Calculated properties

Q: What does r2SCAN on r2SCAN+rVV10 geometries give for the reaction Ge-S + HCl → Ge-Cl + H-S of one molecule with one Ge-S bond in GeS2 with an amorphous structure (at one 2.21 Å bond picked as typical, with the attacked Ge bonded to 4 S, and the leaving S to 2 Ge at an angle of 98° to the bond) (remark: the same calculation in r2SCAN+rVV10 missed its lab check on reaction energies; a learned potential made the glass; other bonds change too)?
A: The energy of reaction from the separated gas molecule and glass, negative when energetically favored is 0.33 eV.

Q: What does RPBE on r2SCAN+rVV10 geometries give for a shorted metal/ferroelectric/metal capacitor with a tetragonal BaTiO3 (001) film (space group P4mm) between a SrO-ended SrRuO3(001) bottom contact and an Al(001) top contact (17 cation planes thick, ending in TiO2, cubic perovskite SrRuO3 and fcc Al strained to fit the film, abrupt single-domain model, polarized away from the top interface, reached by spontaneous reversal from the opposite polarity) (remark: the same calculation in HSE06 missed its lab check; an electrode reconstructed; carriers spilled into the film in r2SCAN+rVV10, so barriers and fields reflect a pinned band edge, not the interface)?
A: The EC − EF at the interface that the polarisation points away from is -0.31 eV, the electron injection barrier at the electrode to which the polarization points is 0.06 eV, the hole Schottky barrier height with polarization pointing away from the interface is 2.22 eV and the Schottky barrier for holes ΦBp (P toward the contact) is 1.86 eV.

Task: estimate the HISS result for an O dangling bond (backed by one Si) with added F near the interface of SiO2 on Si(001) (4.0 Å into the amorphous SiO2 from interface 1) (remark: one site in one model; shallow levels aren't counted; a lower structure may be missing; the passivant doesn't stay bonded at the defect; the defect moves or rebonds away from this site).
Answer: ground-state charge state in the p-type limit (EF at the Si VBM) -1 e and defect charge state with the Fermi level at the Si conduction band edge -2 e

Q: What does PBEsol with a finer k-mesh on r2SCAN+rVV10 geometries give for (001)-oriented polar orthorhombic Hf0.5Zr0.5O2 (space group Pca2_1) between short-circuited (110)-oriented molybdenum electrodes (8 cation planes thick, ordered alloy, bcc Mo strained to fit the film, abrupt single-domain model, polarization counted from cubic fluorite, with Ti in place of the metal of the electrode's first plane at its top interface, polarized away from the top interface) (remark: the same calculation in HSE06 missed its lab check)?
A: The EC − EF at the interface that the polarisation points away from is 0.89 eV, the electron injection barrier at the electrode to which the polarization points is 1.41 eV, the hole Schottky barrier height with polarization pointing away from the interface is 3.16 eV and the Schottky barrier for holes ΦBp (P toward the contact) is 2.64 eV.

Q: What does PBEsol give for the band of the bend of OH bonded to Si (mixed with the Si-O stretch of OH bonded to Si; motion of the slab's own bonds; the higher in wavenumber of 2 such; 2 modes per cell) at the reacting site before the step Al-O-H* + HfCl4 → Al-O-HfCl3* + HCl (earlier: AlMe3 monomer binds at O-H and loses Me as CH4, then H2O replaces the grafted group's Me with OH, releasing CH4 (twice)) on α-cristobalite SiO2(101) with 4.9 single silanols per nm² (1.6 nm² cell) (remark: such values missed their lab check in r2SCAN+rVV10)?
A: The intensity-weighted harmonic frequency ΣI_iω_i/ΣI_i is 973 cm⁻¹.

Task: estimate the HSE06 result for O_i–Si_Al in alpha-Al2O3 (R-3c, No. 167) (charge 0, spin 1/2, about C1 symmetry, nucleus: Al with 6 O at 1.83 to 2.06 Å, 2.31 Å from the atom with the most spin) (remark: this charge is never the stable one; the isotropic part lacks core polarization).
Answer: smallest-magnitude principal component of A(²⁷Al) -18.4 MHz, intermediate-magnitude principal value of the ²⁷Al hyperfine tensor -20.9 MHz and largest-magnitude principal value of the ²⁷Al hyperfine tensor -21.1 MHz

Q: What does r2SCAN-D4/SMD//B3LYP-D4 give for the aqueous cleavage of the Si-N bond of Si(NH2)2(OH)-NH2 (a cluster model of silicon nitride) by HF with H3PO4 (3 further explicit waters, etchant at 1 mol/L, its parts already together, associative path) (remark: this method missed its lab check; in ωB97M-V/SMD it lies below a neighboring minimum, so is no barrier from that side)?
A: The free energy at 25 °C of the second activated complex (2 hydrogen transfers) relative to the sum of the individual reactant free energies is -51.9 kJ/mol, the G_rel of the 3rd TS (H transfer, T = 25 °C, zero at separated reactants) is -96.7 kJ/mol and the free energy ΔG of the fifth activated complex (2 hydrogen transfers) relative to the separate reactants at 25 °C is -119.1 kJ/mol.

Q: What does RPBE//rev-vdW-DF2 give for the elementary step Al(CH2CHCH2)Cl2* + * → AlCl2* + CH2CHCH2* on Al-terminated Ni2Al3(10-11) (remark: this method puts whole depositions too far uphill)?
A: The ΔE of reaction with adsorbates at infinite separation is -0.48 eV.

Q: What does optB88-vdW on rev-vdW-DF2 geometries give for an ordered monolayer of the carboxylic acid C9H18O2 (R-COOH → RCOO* + ½ H2, R = octyl) on Ta-terminated (0001) face of θ-TaN (5.38 molecules per nm², 2 per cell) (remark: not checked against measurements; the uncoated surface has a lower, rebuilt form; a carboxylate has bent over, and binds through its carbon too)?
A: The average reaction energy per adsorbate (uncoated surface and gas as reference, negative = favourable) is -3.73 eV.

Q: What does optB88-vdW//rev-vdW-DF2 give for the reaction Rh(hfac)(CO)2* → Rh(hfac)(CO)* + CO* on Rh(111) precovered with 2.5 CH3 per nm² (1.57 nm² cell, hfac: hexafluoroacetylacetonate) (remark: the same calculation in rev-vdW-DF2 missed its lab check on clean surfaces' barriers; the search may have missed a lower arrangement of the layer)?
A: The barrier height from the adsorbed reactant to the transition state is 0.24 eV, the apparent activation energy relative to the gas-phase reactant is -3.43 eV and the change in transition-state energy from the clean surface, with both energies relative to the gas is -0.39 eV.

Task: estimate the HSE06 result for Pt_Li in ferroelectric LiTaO3 (R3c, No. 161) (remark: spin-orbit coupling matters here, and is left out; less sure for a partly filled d or f shell; the host's gap is unsure).
Answer: transition level ε(+/3+) measured from the VBM 3.24 eV, transition level ε(+/3+) measured down from the CBM 2.18 eV, transition level ε(-/+) measured from the VBM 3.54 eV and transition level ε(-/+) measured down from the CBM 1.89 eV

Task: estimate the r2SCAN-D4/SMD//B3LYP-D4 result for the aqueous cleavage of the Sn-O bond of SnF3-OSn(OH)3 (a cluster model of SnO2) by H3PO4 (3 further explicit waters, etchant at 1 mol/L, a path on which the metal first binds the new group) (remark: this method missed its lab check; rough, as its top isn't a saddle; the metal has fewer neighbors than in many solids, so may react far more easily than its film; the metal may hold too few waters; ωB97M-V's barriers on metals are below measured ones; forms with a further bridge, which can be much lower, were left out).
Answer: ΔG‡ at 25 °C (maximum rise in G from the reactants or any prior minimum) 69.3 kJ/mol and log₁₀(k_TST/s⁻¹) per bond (25 °C, [etchant] = 1 M) 0.6

Task: estimate the LAK on r2SCAN geometries result for an O atom (bonded to 2 Ga and 2 Zn; 2.78 Å from the defect) at an O vacancy holding two H (charge +2; as one H on metal and a hydroxyl; the missing O was bonded to 4 Zn; nearest metals Zn at 1.9 Å, Zn at 2.0 Å, Zn at 2.4 Å, Zn at 2.7 Å and Zn at 3.5 Å) in a-Ga-Zn-O (cation ratio Ga:Zn = 1:5) (remark: such values missed their lab check; a learned potential made the glass).
Answer: C_Q(¹⁷O) -2.60 MHz

Task: estimate the r2SCAN result for polar orthorhombic (Pca21) ZrO2 with Ge on 3.12% of the cation sites and Ce on 3.12% of the cation sites (stress-free, one quasi-random Zr30GeCeO64 cell, uniform polarization reversal through the tetragonal structure) (remark: not checked against measurements).
Answer: switching barrier Eb 16.8 meV per formula unit, E_reversed − E_initial (dopants fixed in place) -5.2 meV per formula unit and Psp (half the switching charge along c) 45.1 μC/cm²

Task: estimate the r2SCAN+rVV10//rev-vdW-DF2 result for the reaction HI* → H* + I* on Ru(0001) precovered with 1.3 PhEt per nm² (1.59 nm² cell, PhEt: ethylbenzene) (remark: not checked against measurements).
Answer: ΔE of reaction with adsorbates at infinite separation -2.45 eV

Task: estimate the HSE06 on r2SCAN geometries result for ZnO (P63mc) with V on 6.25% of the Zn sites (2.6×10²¹ cm⁻³) (periodic array of neutral dopants, at the undoped r2SCAN lattice, no spin-orbit coupling) (remark: not checked against measurements).
Answer: centre energy of the second-lowest majority-spin V d band in the conduction band relative to Ev 5.25 eV, lower band edge of the next-to-lowest majority-spin V d level inside the conduction band, above EV 5.05 eV, top of the second-lowest majority-spin V d-derived conduction-band level, measured from the valence band maximum 5.81 eV, filling of the second-lowest majority-channel V d resonance in the conduction band 0.0 % and second-lowest majority-spin V d conduction-band level weight on V 73 %

Task: estimate the optB88-vdW//rev-vdW-DF2 result for the elementary step Zn(C2H5)(acac)* → Zn(C2H5)* + acac* over the Co(0001) slab (acac: acetylacetonate) (remark: the same calculation in rev-vdW-DF2 missed its lab check; the path may not begin at the reactant's pose; no saddle, as the path falls straight to the products; the top lies below the separated reactants or products).
Answer: peak energy of the proposed reaction pathway with respect to the gaseous reactant -1.77 eV

Task: estimate the PBEsol result for zinc blende AlN with P on 8.33% of the anion sites (stress-free, Al48P4N44 cell) (remark: not checked against measurements).
Answer: a lattice parameter 4.460 angstrom

Task: estimate the HSE06 at r2SCAN's lattice result for N on O's site next to Sc on Hf's site in HfZrO4 (Pc) (polar orthorhombic phase, Hf and Zr in alternate (001) planes, charge +3, at a 3-fold site of O, C1 symmetry, local vibrational mode: the 2nd highest of 2, an asymmetric O-N-O stretch) (remark: its lab check passed, but had no case like this).
Answer: harmonic vibrational frequency 1027 cm⁻¹

Q: What does RPBE on rescaled r2SCAN geometries give for a free-standing 1.19 nm thick (111) film of Au (Fm-3m) (5 atomic layers, with 6.8 F atoms/nm² adsorbed in an ordered layer on the top face, 300 K, current along [10-1]) (remark: not checked against measurements)?
A: The ballistic electrical conductance per unit width with a rigid -0.2 eV shift of the Fermi level is 9.34 G₀/nm, the ballistic electrical conductance per unit width with a rigid -0.1 eV shift of the Fermi level is 9.49 G₀/nm, the ballistic electrical conductance per unit width with a rigid +0.1 eV shift of the Fermi level is 10.2 G₀/nm and the ballistic electrical conductance per unit width with a rigid +0.2 eV shift of the Fermi level is 9.99 G₀/nm.

Task: estimate the HSE06 result for an O atom (bonded to 3 Hf at 1.97 to 2.08 Å; 3.0 Å from the defect's centre; 0.6 Å into the amorphous HfO2 from the SiO2/HfO2 interface nearest the channel's upper face) at an O vacancy (charge +2; 1.6 Å into the amorphous HfO2 from the SiO2/HfO2 interface nearest the channel's upper face) in a stack of HfO2-on-SiO2 dielectric stack on the (001) surface of silicon (remark: one small model of the interface; includes a wider rearrangement of the stack; atoms move off their sites; the defect has rebonded away from its first site).
Answer: ground-state intrinsic atomic orbital charge q_IAO of O -0.71 e

Task: estimate the ωB97X-D3(BJ) result for the reaction of MoF6 with CH3CH2OH to form Mo(CH3CH2O)F5 and HF in the gas phase.
Answer: reaction entropy ΔSr (298 K, 1 bar) -2.0 J/(mol K) and ΣZPE(products) − ΣZPE(reactants) -5.5 kJ/mol

Q: What does RPBE give for diffusion of the interstitial C along the coincidence interface of C54 TiSi2(001) with Ti-terminated TiN(111) (matched at 7:19 surface cells, rotated by 4.2°, TiN strained by -3.1% and -3.6%, with a the shortest axis and c the longest) (remark: the same calculation in r2SCAN missed its lab check; an idealized interface; the host has moments that may be an artifact; not relaxed in its magnetic state; the interface was relaxed in a higher electronic state)?
A: The migration energy barrier in the [110] direction is 1.56 eV, the migration energy barrier for the in-plane direction perpendicular to [110] is 1.56 eV, the lowest-direction migration energy relative to bulk is 0.72 eV and the migration barrier in the easiest direction minus the bulk's, plus the segregation energy is -1.61 eV.

Q: What does PBEsol on HSE06 geometries give for Ta_Hf–Sr_Hf in polar orthorhombic HfO2 (Pca21, No. 29) (charge -2, spin 1/2, about C1 symmetry, nucleus: Hf with 7 O at 2.04 to 2.26 Å, 3.46 Å from the atom with the most spin) (remark: the electron may be partly the host's own)?
A: The spin-up minus spin-down electron count in the atom's Voronoi cell is 0.009 electrons.

Task: estimate the r2SCAN+rVV10 result for 6-atom magnesium cluster on the (110) surface of molybdenum (unreacted with the surface) (remark: this method missed its lab check; a larger cell may hold a lower, longer shape).
Answer: relative energy of the upright or heaped isomer with respect to the flat-lying isomer 1.53 eV

Task: estimate the HSE06//r2SCAN+rVV10 result for β-Si3N4(10-10) with 4.5 NH2 and 4.5 NH per nm², after replacing 1.5 NH2 per nm² by F (1.32 nm² cell).
Answer: valence band maximum of the slab's upper half relative to vacuum -5.77 eV and CBM of the slab's upper half vs. vacuum -0.77 eV

Task: estimate the HSE06 result for V_Ga–N_As in GaAs (in its lowest form at each charge).
Answer: (-2/-3) charge transition level above the VBM at -1.5% hydrostatic volume change 0.674 eV, (-2/-3) charge transition level above the VBM at +1.5% hydrostatic volume change 0.686 eV, thermodynamic transition level -2/-3 above the valence band edge for +2% biaxial strain on (001), in the most stable defect orientation 0.589 eV, Fermi level above EV at which the stable charge state changes between -2 and -3, for the lowest-energy defect orientation at -1% strain under uniaxial stress along [110] 0.653 eV and Fermi level above EV at which the stable charge state changes between -2 and -3, for the lowest-energy defect orientation at +1% strain under uniaxial stress along [110] 0.661 eV

Task: estimate the HSE06 result for V_Si near the Si2N2O/Si(001) interface (3.5 Å into the Si from interface 2, at a site bonded to 4 Si) (remark: one site in one model; a nearby site is lower; a lower state of another sort isn't counted; includes a wider rearrangement of the stack; the carrier is trapped on other atoms nearby; not converged with the cell's size; this method missed its lab check).
Answer: Hubbard U of the defect level, U_eff, with q = -1 as the middle charge state 0.13 eV

Task: estimate the HSE06 at r2SCAN's lattice result for Sr_La–Si_La in hexagonal La2O3 (charge -2, C1 symmetry, local vibrational mode: the 2nd highest of 2, mainly a stretch of O-Si) (remark: its lab check passed, but had no case like this; the structure may be metastable in r2SCAN).
Answer: harmonic vibrational frequency 688 cm⁻¹

Q: What does HSE06 ΔSCF on r2SCAN+rVV10 geometries give for a C atom (in C5H2F6O2; bonded to O and 2 C, and to O of the surface) of reacted hexafluoroacetylacetone (enol) (turned into C5H3F6O3 (with OH from the slab, on Ge)) on Ge(100)-(2×1), with one OH and one H on each dimer, and every OH on the same side of the row (coverage 0.78 per nm²) (remark: not checked against measurements; other products may be lower)?
A: The XPS chemical shift of C 1s referenced to C bound to O and 2 C in gaseous Hhfac, with bond lengths to heavy atoms of 1.23, 1.43 and 1.54 Å is -1.42 eV.

Task: estimate the LDA result for a bilayer of boron phosphide on WSSe (Se-W-S from the bottom) sliding from AbA Bc to AbA Ca stacking (sites lettered from the bottom, anions in capitals, strained to a common lattice) (remark: not checked against measurements; the LDA lacks long-range dispersion).
Answer: interlayer binding energy (in AbA Bc stacking) 13.16 meV/Å²

Q: What does PW6B95-D3(BJ)//ωB97X-D3(BJ) give for the reaction of In(CH3)2I with HI to form In(CH3)I2 and CH4 in the gas phase?
A: The heat of reaction ΔH at 298 K is -165.0 kJ/mol.